Calculated properties

- monoclinic (P21/c) ZrO2 with Y on 6.25% of the cation sites and Cl on 3.12% of the anion sites, stress-free, one quasi-random Zr30Y2O62Cl2 cell: r2SCAN (remark: not checked against measurements) calculated band gap (counting any defect levels) 4.11 eV
- adsorbed CH2C(CH2)N → adsorbed CH2C(CH)N + adsorbed H on η2-CuAl(001) with Al/Cu termination, lattice axes labelled so that b < c < a: harmonic transition-state theory on r²SCAN+rVV10//rev-vdW-DF2 (remark: the same calculation in rev-vdW-DF2 missed its lab check on barriers; the surface itself rearranges) log10 of the backward rate constant in s⁻¹ (300 °C, per site at unit coverages) 6.3
- amorphous H12Si108 (a-Si:H, 10 at.% H), reaction Si-H + CH3OH → Si-OCH3 + H2 of one molecule with one Si-H bond, d(Si–H) = 1.49 Å for a single typical bond, attacked Si: 1 H, 3 Si, leaving H: 1 Si: PBE0-D3(BJ) on r²SCAN+rVV10 geometries (remark: the same calculation in r2SCAN+rVV10 missed its lab check on reaction energies; a learned potential made the glass; some cells of the glass have a lower form) reaction energy (from the free gas and the empty glass, with the by-product removed to the gas, negative if favourable) 0.02 eV
- TaN (space group P-6m2), Os migration by the vacancy mechanism, on N's site, paired with a vacancy of N: optB86b-vdW on r²SCAN geometries (remark: not checked against measurements; may not be converged with the cell's size) solute-vacancy binding energy (positive if they attract) 2.38 eV
- gaseous Zr(OMe)3(OSiMe3), name: trimethoxo(trimethylsiloxo)zirconium: r²SCAN-D4//ωB97X-D3(BJ) (remark: not checked against measurements; the ion is at best metastable) adiabatic electron affinity -0.23 eV, anion vertical detachment energy 1.02 eV
- (-111)-oriented monoclinic HfO2 after surface hydroxylation (2.3 × 10¹⁴ terminal and 2.3 × 10¹⁴ bridging OH groups/cm²), surface Hf atom (bonded to 6 O, and to O of the adsorbate; 1.5 Å below the adsorbate-free surface's top heavy atom; one of 2 alike) beside intact adsorbed Hf(OtBu)4, adsorbed at an areal density of 0.57/nm²: r²SCAN ΔSCF on r²SCAN+rVV10 geometries (remark: its lab check passed, but had no case like this; its calibration, in a metal, may not carry over; less sure for a transition metal in a compound) core-level Hf 4f7/2 binding energy (from the vacuum level of the adsorbate-free surface, calibrated to one measured line) 21.32 eV
- elementary step CH3OH* → CH2OH* + H* on F-covered Ir(211) with 12.8 preadsorbed F atoms per nm², in-plane cell area 1.09 nm²: RPBE//rev-vdW-DF2 (remark: any barrier to entering the layer is left out) energy of the transition state relative to the gas-phase reactant -0.12 eV
- water-solvated [Ta(C6H5O3)(OH)4] complex, distorted octahedral, singlet, ligand bound by 1 carbonyl O and 1 phenolic O; ligand, in any protonation state: maltolate: B3LYP-D4/C-PCM with no outer waters O-H bond length of the most positive H 0.968 Å, zero-point energy 401.0 kJ/mol, coordination number of Ta 6
- aluminum nitride, Ga–N defect pair (Ga_{Al}–N_{i}), charge +2, spin 1/2, about C1 symmetry, nucleus: N with 1 N at 1.18 Å and 1 Al at 1.94 Å, part of the defect and with the most spin: DD-PBE0 on HSE06 geometries isotropic ¹⁴N hyperfine coupling a 19.2 MHz, axial ¹⁴N hyperfine coupling b (A∥ = a + 2b) 32.5 MHz, quadrupole coupling eQVzz/h of ¹⁴N 5.10 MHz, net spin on the atom (in its Voronoi cell) 0.569 electrons
- BCl3 adsorbed on α-cristobalite SiO2(101) with 4.9 NH2 per nm², coverage 0.61 per nm², intact: HSE06-D3//r²SCAN+rVV10 (remark: not checked against measurements; the surface is metastable, as it has a lower form) adsorption energy (negative if bound) -1.73 eV
- hydroxylated α-Al2O3(0001) (15.3 bridging OH/nm²), surface O atom (bonded to H, and to Ta of the adsorbate; donating an H bond to O; 1.1 Å above the adsorbate-free surface's top heavy atom) beside reacted TaBr5 (turned into Br5HOTa (with OH from the slab, with no bond to the surface)), adsorbed at an areal density of 0.73/nm²: r²SCAN ΔSCF on r²SCAN+rVV10 geometries (remark: its lab check passed, but had no case like this; other products may be lower) core-level O 1s binding energy (from the vacuum level of the adsorbate-free surface, calibrated to one measured line) 535.35 eV, core-level O 1s binding-energy shift (relative to the substrate's own line) 1.11 eV, initial-state part of the O 1s shift (relative to the substrate's own line) 1.67 eV, final-state (screening) part of the O 1s shift (relative to the substrate's own line) -0.56 eV
- GaAl7N8 (space group #8), Mn at an interstitial site (Mn_{i}), alloy with an ordered atomic arrangement: r²SCAN with HSE06 band edges (remark: a lower state may be missing; a charge may not be stable) lowest stable charge -2 e
- H-terminated Ge(111) (one H per surface Ge atom), etch step (*Ge)GeHCl2 → *GeH + GeCl2(g) (GeCl2 leaving), simulation cell of 1.25 nm²: rev-vdW-DF2//r²SCAN+rVV10 (remark: r2SCAN+rVV10 missed its lab check on barriers) activation barrier 1.44 eV
- amorphous In-Ga oxide (In:Ga = 1:2), O atom (bonded to 4 Ga at 1.95 to 2.12 Å), defect-free, quenched sample 5: HSE06 on r²SCAN geometries (remark: such values missed their lab check; a learned potential made the glass; the sign means little, as η is near 1) quadrupole coupling C_Q of ¹⁷O -2.91 MHz
- H interstitial in amorphous In-Al-Zn-O (In:Al:Zn = 3:1:2), charge state q = -1, hydroxyl with r(O–Zn) = 2.03, 2.04 Å, r(O–In) = 2.25 Å and r(H···O) = 1.65 Å to the next O: r2SCAN (remark: a learned potential made the glass; this method's wavenumbers just missed their lab check) harmonic O-H stretch wavenumber 3026 cm-1, O-H bond length 1.000 Å, Bader charge of H 0.64 e
- gaseous LaCl, name: lanthanum monochloride: binary-encounter-Bethe (BEB) theory on G0W0 levels//ωB97X-D3(BJ) (remark: not checked against measurements; a ground state's spin is unsure; spin-contaminated) total electron-impact ionization cross section at 8 eV 2.01 Å², total electron-impact ionization cross section at 10 eV 3.45 Å², total electron-impact ionization cross section at 12 eV 4.68 Å², total electron-impact ionization cross section at 15 eV 6.70 Å², total electron-impact ionization cross section at 20 eV 8.86 Å², total electron-impact ionization cross section at 30 eV 10.9 Å²
- bare W(110) slab, surface W atom (bonded to 10 W, and to Cl of the adsorbate; 0.1 Å above the adsorbate-free surface's top heavy atom; one of 4 alike) beside intact adsorbed TaCl5, adsorbed at an areal density of 0.88/nm²: PBEsol ΔSCF on r²SCAN+rVV10 geometries (remark: its lab check passed, but had no case like this; partly dissociated, with a bond stretched by over 18%; at best metastable, as a reacted form is lower) core-level W 4f7/2 binding energy (from the Fermi level, calibrated to one measured line) 31.30 eV, core-level W 4f7/2 binding-energy shift (relative to the substrate's own line) -0.09 eV
- rhombohedral YOF (space group R-3m), Se on O's site, with the pure elements as reservoirs: r²SCAN with HSE06 band edges (remark: not checked against measurements) formation energy with Fermi level in mid gap 6.12 eV, most stable charge with Fermi level in mid gap 0.00 e
- silicon carbide (space group #186), P on Si's site at the C core of the basal 90° Shockley partial, 4H polytype, Burgers vector 1/3⟨1-100⟩, line along ⟨11-20⟩, glide plane (0001), core structure: glide set, with the single-period reconstruction, one defect per 12.3 Å of line: r2SCAN distance from P to its nearest atom (at the core, charge +1) 1.75 Å, Löwdin charge of P (at the core, charge +1) 1.32 e, distance of its best site from the core's centre (charge +1) 2.3 Å, excess Voronoi volume of its best site in the clean core (charge +1) -5.9 %
- OH-covered wurtzite ZnO(0001) with 5.6 bridging OH groups per nm², reaction OH* + AcOH → OAc* + H2O (surface group's replacement), A = 1.08 nm² per surface cell: ωB97M-V//r²SCAN+rVV10 (remark: not checked against measurements; no saddle was found; the polar slab has an unscreened field; the product isn't quite the equation's) overall barrier (largest rise from any state to a later one, desorption included) 1.10 eV
- dissociation step Al(CH3CH(CH2)CH3)Cl2_ads → Al(CH3CH(CH2)CH3)Cl_ads + Cl_ads at the Al-terminated (10-11) facet of Ni2Al3: harmonic transition-state theory on optB88-vdW//rev-vdW-DF2 (remark: the same calculation in rev-vdW-DF2 missed its lab check on barriers) log10 of the forward rate constant in s⁻¹ (200 °C) 9.0, log10 of the forward rate constant in s⁻¹ (300 °C) 9.7, log10 of the forward rate constant in s⁻¹ (400 °C) 10.2, log10 of the backward rate constant in s⁻¹ (300 °C, per site at unit coverages) 11.0, log10 of the reaction probability per collision from the gas (300 °C) 0.0
- reaction SiH2Cl2* → SiH2Cl* + Cl* on Si-terminated TaSi2(10-12) precovered with 9.2 Cl per nm², in-plane cell area 1.53 nm²: optB88-vdW//rev-vdW-DF2 (remark: the same calculation in rev-vdW-DF2 missed its lab check on clean surfaces' barriers; the surface itself rearranges; the layer rearranges into a lower form than its reference; it may split as it lands; the layer has a lower arrangement that the search missed; counts from the reactant's rearranged layer; the top may be too high, as its layer is in a higher form than the reactant's; may include a further rebuilding of the surface; the layer is metastable; only an estimate, as no saddle converged) activation barrier from the adsorbed reactant 3.06 eV
- ZrN (space group Fm-3m), in compression along [100], other stresses relaxed: r2SCAN true compressive stress (at 12% compressive strain) 123.3 GPa
- InGaZnO4 quenched into the amorphous state at 3 K ps⁻¹, nearest metal to an H on metal at an O vacancy holding one H (charge +1): LAK ΔSCF on r²SCAN geometries (remark: not checked against measurements; a learned potential made the glass; some sites include a lasting rearrangement of the glass) scatter (1σ) of the core-level Ga 2p binding-energy shift (over 10 sites where that is Ga) 0.25 eV, scatter (1σ) of the core-level Zn 2p binding-energy shift (over 9 sites where that is Zn) 0.29 eV